First-principles data

Crystal, System, Functional, Remark, Result
"amorphous Si2N2O slab bearing NH2 (1.7 nm⁻²), OH (3.4 nm⁻²) and NH (3.4 nm⁻²)", "reaction O-H* + Hf(NMe2)4 → O-Hf(NMe2)3* + HNMe2 (Hf(NMe2)4 = tetrakis(dimethylamido)hafnium) at a full inhibitor layer of (dimethylamino)trimethylsilane (bound by SiMe3(NMe2) + H* → SiC3H9* + C2H7N; 2.5 per nm²), 1.18 nm² cell, gas at 10 Pa", transition-state theory on ωB97M-V//r2SCAN+rVV10, "not checked against measurements; from a constrained structure, not a true saddle; its edge-sharing tetrahedra may be unusually reactive; one patch of a glass that a learned potential made; the final products' energy is unknown; the slab has a lower form; with estimated vibrations", "base-10 logarithm of the per-site net rate in s⁻¹ at 150 °C, assuming no competing reactions -44.9; base-10 logarithm of the per-site net rate in s⁻¹ at 250 °C, assuming no competing reactions -38.1; base-10 logarithm of the per-site net rate in s⁻¹ at 350 °C, assuming no competing reactions -33.5"
bare TiN(100), "reaction W(CO)6 → W(CO)5* + CO* at a full inhibitor layer of aniline (bound by aniline → C6H6N* + ½ H2; 4.5 per nm²), 1.78 nm² cell, gas at 10 Pa", transition-state theory on rev-vdW-DF2//r2SCAN+rVV10, "not checked against measurements; an unconfirmed saddle; its electronic state is in doubt; the product can fall back, so it assumes a further step that takes 1 s; with estimated vibrations", "base-10 logarithm of the per-site net rate in s⁻¹ at 150 °C, assuming no competing reactions -28.9; base-10 logarithm of the per-site net rate in s⁻¹ at 250 °C, assuming no competing reactions -26.2; base-10 logarithm of the per-site net rate in s⁻¹ at 350 °C, assuming no competing reactions -24.3"
a-MoO3 with 4.1 OH/nm² (Mo native oxide model), "reaction C6H11O* + H2 → C6H12O + H* at a full inhibitor layer of 3-hexyne (bound by hexyne + H* → C6H11*; 2.7 per nm²), 1.46 nm² cell, gas at 10 Pa", transition-state theory on optB88-vdW//r2SCAN+rVV10, r2SCAN+rVV10 missed its lab check on layers' densities and losses; one patch of a glass that a learned potential made; the loss may only thin the layer; with estimated vibrations, "base-10 logarithm of the per-site net rate in s⁻¹ at 150 °C, assuming no competing reactions -23.1; base-10 logarithm of the per-site net rate in s⁻¹ at 250 °C, assuming no competing reactions -18.0; base-10 logarithm of the per-site net rate in s⁻¹ at 350 °C, assuming no competing reactions -14.6; base-10 logarithm of the per-site net rate in s⁻¹ at 450 °C, assuming no competing reactions -12.1"
bare W(110), "reaction SiH3(NSi2H6) → SiH2(NSi2H6)* + H* at a full inhibitor layer of aniline (bound by aniline → C6H6N* + ½ H2; 2.7 per nm²), 1.48 nm² cell, gas at 10 Pa", transition-state theory on r2SCAN+rVV10, "not checked against measurements; from a constrained structure, not a true saddle; the inhibitors move aside, over an unknown barrier; the rate leaves out the wait in a deeper state, so may be far too fast; the top may be a constrained point on the way into the layer; with estimated vibrations", "base-10 logarithm of the per-site net rate in s⁻¹ at 150 °C, assuming no competing reactions 2.7; base-10 logarithm of the per-site net rate in s⁻¹ at 250 °C, assuming no competing reactions 2.2; base-10 logarithm of the per-site net rate in s⁻¹ at 350 °C, assuming no competing reactions 1.9"
a-SiO2 slab with 4.1 surface OH per nm², "reaction CCTBA → Co2(CO)5(C6H10)* + CO (CCTBA = dicobalt hexacarbonyl tert-butylacetylene) at a full inhibitor layer of (dimethylamino)trimethylsilane (bound by SiMe3(NMe2) + H* → SiC3H9* + C2H7N; 2.8 per nm²), 1.45 nm² cell, gas at 10 Pa", transition-state theory on rev-vdW-DF2//r2SCAN+rVV10, "not checked against measurements; from a constrained structure, not a true saddle; one patch of a glass that a learned potential made; the final products' energy is unknown; the slab has a lower form; with estimated vibrations", "base-10 logarithm of the per-site net rate in s⁻¹ at 150 °C, assuming no competing reactions -46.7; base-10 logarithm of the per-site net rate in s⁻¹ at 250 °C, assuming no competing reactions -37.9; base-10 logarithm of the per-site net rate in s⁻¹ at 350 °C, assuming no competing reactions -31.9"
"Si0.5Ge0.5(100)-(2×1), with one H on each dimer atom", "reaction Si-H* + GeCl4 → Si-GeCl3* + HCl, 1.22 nm² cell, gas at 10 Pa", transition-state theory on r2SCAN+rVV10, this method missed its lab check on sticking probabilities; one random arrangement of the alloy; other bonds change too; with estimated vibrations, "base-10 logarithm of the per-site net rate in s⁻¹ at 150 °C, assuming no competing reactions -15.2; base-10 logarithm of the per-site net rate in s⁻¹ at 250 °C, assuming no competing reactions -12.2; base-10 logarithm of the per-site net rate in s⁻¹ at 350 °C, assuming no competing reactions -10.1; base-10 logarithm of the per-site net rate in s⁻¹ at 450 °C, assuming no competing reactions -8.6"
Pt(111) (clean surface), "reaction [C2H3O2]* + Hf(NMe2)4 → NMe2* + [C2H3O2]Hf(NMe2)3* (Hf(NMe2)4 = tetrakis(dimethylamido)hafnium) at a full inhibitor layer of acetic acid (bound by AcOH → C2H3O2* + ½ H2; 7.2 per nm²), less one molecule per cell,, 1.67 nm² cell, gas at 10 Pa", transition-state theory on optB88-vdW//r2SCAN+rVV10, "not checked against measurements; from a constrained structure, not a true saddle; the final products' energy is unknown; with estimated vibrations", "base-10 logarithm of the per-site net rate in s⁻¹ at 150 °C, assuming no competing reactions -32.7; base-10 logarithm of the per-site net rate in s⁻¹ at 250 °C, assuming no competing reactions -27.4; base-10 logarithm of the per-site net rate in s⁻¹ at 350 °C, assuming no competing reactions -24.0"
Ru(10-10) (clean surface), "reaction Ru(EtCp)2 → Ru(EtCp)* + EtCp* (Ru(EtCp)2 = bis(ethylcyclopentadienyl)ruthenium), 0.92 nm² cell, gas at 10 Pa", transition-state theory on optB88-vdW//r2SCAN+rVV10, "r2SCAN+rVV10 missed its lab check on sticking probabilities; a higher saddle may lie on the way; crowded by its periodic images; its electronic state is in doubt; r2SCAN+rVV10's magnetism here may be an artefact; the adsorbed molecule has a nearly broken bond; the product can fall back, so it assumes a further step that takes 1 s; the saddle may be that of another motion; with estimated vibrations", "base-10 logarithm of the per-site net rate in s⁻¹ at 150 °C, assuming no competing reactions 2.1; base-10 logarithm of the per-site net rate in s⁻¹ at 250 °C, assuming no competing reactions 1.7; base-10 logarithm of the per-site net rate in s⁻¹ at 350 °C, assuming no competing reactions 1.5; base-10 logarithm of the per-site net rate in s⁻¹ at 450 °C, assuming no competing reactions 1.3"
"AlN(0001), with NH2 on three in four of the top Al atoms and NH3 on the rest, carrying the product of Mo(PhEt)2 → Mo(PhEt)* + PhEt", "reaction Mo(PhEt)* + H2 → MoH(PhEt·H)*, 1.00 nm² cell, gas at 10 Pa", transition-state theory on rev-vdW-DF2//r2SCAN+rVV10, "not checked against measurements; a higher saddle may lie on the way; a lower path may exist; its electronic state is in doubt; the adsorbed and transition states count from slightly different forms of the surface; the path runs on past a lower product; the polar slab has an unscreened field; the precursor's own reaction is doubtful; the product can fall back, so it assumes a further step that takes 1 s; the reference surface relaxed to a lower form; with estimated vibrations", "base-10 logarithm of the per-site net rate in s⁻¹ at 150 °C, assuming no competing reactions -18.7; base-10 logarithm of the per-site net rate in s⁻¹ at 250 °C, assuming no competing reactions -17.1; base-10 logarithm of the per-site net rate in s⁻¹ at 350 °C, assuming no competing reactions -16.0; base-10 logarithm of the per-site net rate in s⁻¹ at 450 °C, assuming no competing reactions -15.2"
Co(0001) (clean surface), "reaction MoO2Cl2 → MoO2Cl* + Cl* at a full inhibitor layer of butylphosphonic acid (bound by BuPO3H2 → PC4H10O3* + ½ H2; 5.4 per nm²), 1.47 nm² cell, gas at 10 Pa", transition-state theory on optB88-vdW//r2SCAN+rVV10, "not checked against measurements; from a constrained structure, not a true saddle; the inhibitors move aside, over an unknown barrier; the product can fall back, so it assumes a further step that takes 1 s; the top may be a constrained point on the way into the layer; with estimated vibrations", "base-10 logarithm of the per-site net rate in s⁻¹ at 250 °C, assuming no competing reactions -33.2; base-10 logarithm of the per-site net rate in s⁻¹ at 400 °C, assuming no competing reactions -26.5; base-10 logarithm of the per-site net rate in s⁻¹ at 550 °C, assuming no competing reactions -24.1"
"amorphous HfO2 with 6.7 OH per nm², carrying the product of O-H* + MoO2Br2 → O-MoO2Br* + HBr", "reaction MoO2Br* + H2 → MoHO2* + HBr, 1.19 nm² cell, gas at 10 Pa", transition-state theory on optB88-vdW//r2SCAN+rVV10, not checked against measurements; one patch of a glass that a learned potential made, "base-10 logarithm of the per-site net rate in s⁻¹ at 150 °C, assuming no competing reactions -11.7; base-10 logarithm of the per-site net rate in s⁻¹ at 250 °C, assuming no competing reactions -8.6; base-10 logarithm of the per-site net rate in s⁻¹ at 350 °C, assuming no competing reactions -6.7; base-10 logarithm of the per-site net rate in s⁻¹ at 450 °C, assuming no competing reactions -5.4"
Si(100)-(2×1) surface with one OH and one H per dimer and all OH groups aligned on one side of the row, "reaction Ru(tmm)(CO)3 → Ru(tmm)(CO)2* + CO (Ru(tmm)(CO)3 = tricarbonyl(trimethylenemethane)ruthenium) at a full inhibitor layer of (dimethylamino)trimethylsilane (bound by SiMe3(NMe2) + H* → SiC3H9* + C2H7N; 3.4 per nm²), 1.18 nm² cell, gas at 10 Pa", transition-state theory on HSE06-D3(BJ)//r2SCAN+rVV10, "not checked against measurements; a surface atom is drawn up, over an unknown barrier; from a constrained structure, not a true saddle; its electronic state is in doubt; other bonds change too; the final products' energy is unknown; with estimated vibrations", "base-10 logarithm of the per-site net rate in s⁻¹ at 150 °C, assuming no competing reactions -68.6; base-10 logarithm of the per-site net rate in s⁻¹ at 250 °C, assuming no competing reactions -55.6; base-10 logarithm of the per-site net rate in s⁻¹ at 350 °C, assuming no competing reactions -46.7"
molybdenum (110) surface with an ordered (2×1) oxygen adlayer in three-fold hollows at half-monolayer coverage, "reaction HfCl4 → HfCl3* + Cl* at a full inhibitor layer of aniline (bound by aniline → C6H6N* + ½ H2; 3.9 per nm²), less one molecule per cell,, 1.82 nm² cell, gas at 10 Pa", transition-state theory on rev-vdW-DF2//r2SCAN+rVV10, "not checked against measurements; from a constrained structure, not a true saddle; the product can fall back, so it assumes a further step that takes 1 s; the top may be a constrained point on the way into the layer; with estimated vibrations", "base-10 logarithm of the per-site net rate in s⁻¹ at 150 °C, assuming no competing reactions -4.1; base-10 logarithm of the per-site net rate in s⁻¹ at 250 °C, assuming no competing reactions -5.9; base-10 logarithm of the per-site net rate in s⁻¹ at 350 °C, assuming no competing reactions -7.1"
"clean c-TaN(100), distorted", "reaction [C4H9O3P]H* + HfCl4 → [C4H9O3P]HfCl3* + HCl at a full inhibitor layer of butylphosphonic acid (bound by BuPO3H2 → PC4H10O3* + ½ H2; 5.2 per nm²), 1.54 nm² cell, gas at 10 Pa", transition-state theory on optB88-vdW//r2SCAN+rVV10, "not checked against measurements; a higher saddle may lie on the way; from a constrained structure, not a true saddle; the ideal slab's distortion is peculiar to this cell; the separated products may be too high; with estimated vibrations", "base-10 logarithm of the per-site net rate in s⁻¹ at 150 °C, assuming no competing reactions -25.5; base-10 logarithm of the per-site net rate in s⁻¹ at 250 °C, assuming no competing reactions -20.8; base-10 logarithm of the per-site net rate in s⁻¹ at 350 °C, assuming no competing reactions -17.6"
Cu(111) (clean surface), "reaction HfCl4 → HfCl3* + Cl* at a full inhibitor layer of pinacolborane (bound by HBpin → BC6H12O2* + ½ H2; 2.7 per nm²), less one molecule per cell,, 1.48 nm² cell, gas at 10 Pa", transition-state theory on optB88-vdW//r2SCAN+rVV10, "not checked against measurements; an unconfirmed saddle; the inhibitors move aside, over an unknown barrier; the product can fall back, so it assumes a further step that takes 1 s; with estimated vibrations", "base-10 logarithm of the per-site net rate in s⁻¹ at 150 °C, assuming no competing reactions 3.0; base-10 logarithm of the per-site net rate in s⁻¹ at 250 °C, assuming no competing reactions 1.9; base-10 logarithm of the per-site net rate in s⁻¹ at 350 °C, assuming no competing reactions -0.3"
β-phase Si3N4(0001) covered by 6.0 OH and 6.0 NH per nm², "reaction O-H* + Ru(C6H6)(chd) → O-Ru(chd)(C6H6·H)* (Ru(C6H6)(chd) = (benzene)(1,3-cyclohexadiene)ruthenium), 1.50 nm² cell, gas at 10 Pa", transition-state theory on optB88-vdW//r2SCAN+rVV10, "r2SCAN+rVV10 missed its lab check on sticking probabilities; a lower path may exist; the product can fall back, so it assumes a further step that takes 1 s; the slab has a lower form; with estimated vibrations", "base-10 logarithm of the per-site net rate in s⁻¹ at 150 °C, assuming no competing reactions -17.4; base-10 logarithm of the per-site net rate in s⁻¹ at 250 °C, assuming no competing reactions -17.0; base-10 logarithm of the per-site net rate in s⁻¹ at 350 °C, assuming no competing reactions -16.6; base-10 logarithm of the per-site net rate in s⁻¹ at 450 °C, assuming no competing reactions -16.4"
"Cu2O(100) with 5.6 bridging OH per nm² (a model of copper's native oxide), carrying the product of O-H* + MoO2(acac)2 → O-MoO2(acac)* + Hacac", "reaction MoO2(acac)* + H2 → MoHO(OH)(acac)*, 1.43 nm² cell, gas at 10 Pa", transition-state theory on rev-vdW-DF2//r2SCAN+rVV10, "not checked against measurements; the precursor's own reaction is doubtful; the product can fall back, so it assumes a further step that takes 1 s; with estimated vibrations", "base-10 logarithm of the per-site net rate in s⁻¹ at 150 °C, assuming no competing reactions -15.9; base-10 logarithm of the per-site net rate in s⁻¹ at 250 °C, assuming no competing reactions -15.0; base-10 logarithm of the per-site net rate in s⁻¹ at 350 °C, assuming no competing reactions -14.4; base-10 logarithm of the per-site net rate in s⁻¹ at 450 °C, assuming no competing reactions -14.0"
"hydroxylated hexagonal La2O3(0001), with 10.0 OH per nm²", "reaction Ru(dmbd)(CO)3 → RuC9H10O3* (in which the surface's O-H bond parts; Ru(dmbd)(CO)3 = tricarbonyl(2,3-dimethylbutadiene)ruthenium), 1.20 nm² cell, gas at 10 Pa", transition-state theory on rev-vdW-DF2//r2SCAN+rVV10, "this method missed its lab check on sticking probabilities; the product can fall back, so it assumes a further step that takes 1 s; the slab has a lower form; the surface has many forms, and lower ones may exist", "base-10 logarithm of the per-site net rate in s⁻¹ at 150 °C, assuming no competing reactions -5.0; base-10 logarithm of the per-site net rate in s⁻¹ at 250 °C, assuming no competing reactions -7.2; base-10 logarithm of the per-site net rate in s⁻¹ at 350 °C, assuming no competing reactions -8.7; base-10 logarithm of the per-site net rate in s⁻¹ at 450 °C, assuming no competing reactions -9.8"
a-WO3 surface (4.1 OH nm⁻²) representing the native oxide of tungsten, "reaction O-H* + Ru(tmm)(CO)3 → O-Ru(CO)3(tmm·H)* (Ru(tmm)(CO)3 = tricarbonyl(trimethylenemethane)ruthenium) at a full inhibitor layer of 3-hexyne (bound by hexyne + H* → C6H11*; 2.7 per nm²), less one molecule per cell,, 1.46 nm² cell, gas at 10 Pa", transition-state theory on rev-vdW-DF2//r2SCAN+rVV10, "not checked against measurements; one patch of a glass that a learned potential made; the product can fall back, so it assumes a further step that takes 1 s; with estimated vibrations", "base-10 logarithm of the per-site net rate in s⁻¹ at 150 °C, assuming no competing reactions -16.4; base-10 logarithm of the per-site net rate in s⁻¹ at 250 °C, assuming no competing reactions -15.9; base-10 logarithm of the per-site net rate in s⁻¹ at 350 °C, assuming no competing reactions -15.6"
"Ge(100)-(2×1), with one H on each dimer atom", "reaction Ge-H* + SiHCl3 → Ge-SiHCl2* + HCl, 1.28 nm² cell, gas at 10 Pa", transition-state theory on optB88-vdW//r2SCAN+rVV10, r2SCAN+rVV10 missed its lab check on sticking probabilities; with estimated vibrations, "base-10 logarithm of the per-site net rate in s⁻¹ at 150 °C, assuming no competing reactions -13.7; base-10 logarithm of the per-site net rate in s⁻¹ at 250 °C, assuming no competing reactions -11.0; base-10 logarithm of the per-site net rate in s⁻¹ at 350 °C, assuming no competing reactions -9.2; base-10 logarithm of the per-site net rate in s⁻¹ at 450 °C, assuming no competing reactions -7.8"
(0001)-oriented wurtzite ZnO with a hydroxyl-terminated surface carrying 5.6 bridged OH groups/nm², "reaction Ru(EtCp)2 → Ru(EtCp)* + EtCp* (Ru(EtCp)2 = bis(ethylcyclopentadienyl)ruthenium), 1.08 nm² cell, gas at 10 Pa", transition-state theory on r2SCAN+rVV10, "this method missed its lab check on sticking probabilities; crowded by its periodic images; the polar slab has an unscreened field; the product can fall back, so it assumes a further step that takes 1 s; the saddle covers only part of the step", "base-10 logarithm of the per-site net rate in s⁻¹ at 150 °C, assuming no competing reactions -6.3; base-10 logarithm of the per-site net rate in s⁻¹ at 250 °C, assuming no competing reactions -7.1; base-10 logarithm of the per-site net rate in s⁻¹ at 350 °C, assuming no competing reactions -8.2; base-10 logarithm of the per-site net rate in s⁻¹ at 450 °C, assuming no competing reactions -8.9"
amorphous Al2O3 with 7.2 OH per nm², "reaction O-H* + MoO2(acac)2 → O-MoO2(acac)* + Hacac (MoO2(acac)2 = bis(acetylacetonato)dioxomolybdenum) at a full inhibitor layer of (dimethylamino)trimethylsilane (bound by SiMe3(NMe2) + H* → SiC3H9* + C2H7N; 2.7 per nm²), 1.11 nm² cell, gas at 10 Pa", transition-state theory on optB88-vdW//r2SCAN+rVV10, "not checked against measurements; from a constrained structure, not a true saddle; one patch of a glass that a learned potential made; the slab has a lower form; the true top may be higher; with estimated vibrations", "base-10 logarithm of the per-site net rate in s⁻¹ at 150 °C, assuming no competing reactions -6.3; base-10 logarithm of the per-site net rate in s⁻¹ at 250 °C, assuming no competing reactions -6.0; base-10 logarithm of the per-site net rate in s⁻¹ at 350 °C, assuming no competing reactions -5.8"
rutile SnO2(110) with 4.7 nm⁻² terminal OH and 4.7 nm⁻² bridging OH, "reaction O-H* + HfCl4 → O-HfCl3* + HCl at a full inhibitor layer of (dimethylamino)trimethylsilane (bound by SiMe3(NMe2) + H* → SiC3H9* + C2H7N; 2.3 per nm²), 1.29 nm² cell, gas at 10 Pa", transition-state theory on optB88-vdW//r2SCAN+rVV10, "not checked against measurements; from a constrained structure, not a true saddle; sensitive to the slab's thickness; with estimated vibrations", "base-10 logarithm of the per-site net rate in s⁻¹ at 150 °C, assuming no competing reactions -18.6; base-10 logarithm of the per-site net rate in s⁻¹ at 250 °C, assuming no competing reactions -15.2; base-10 logarithm of the per-site net rate in s⁻¹ at 350 °C, assuming no competing reactions -12.9"
"amorphous TiO2 with 4.1 OH per nm², carrying the product of O-H* + Ru(C6H6)(chd) → O-Ru(C6H6)(chd·H)*", "reaction Ru(C6H6)(chd·H)* + H2 → RuH(C6H6)(chd·H)* + H* (with that H on an atom that held the fragment), 1.46 nm² cell, gas at 10 Pa", transition-state theory on HSE06-D3(BJ)//r2SCAN+rVV10, "not checked against measurements; a by-product's leaving isn't counted; a lower path may exist; a product has no bond to the surface, and might desorb; one patch of a glass that a learned potential made; other bonds change too; the product can fall back, so it assumes a further step that takes 1 s; with estimated vibrations", "base-10 logarithm of the per-site net rate in s⁻¹ at 150 °C, assuming no competing reactions -7.7; base-10 logarithm of the per-site net rate in s⁻¹ at 250 °C, assuming no competing reactions -7.6; base-10 logarithm of the per-site net rate in s⁻¹ at 350 °C, assuming no competing reactions -7.9; base-10 logarithm of the per-site net rate in s⁻¹ at 450 °C, assuming no competing reactions -8.0"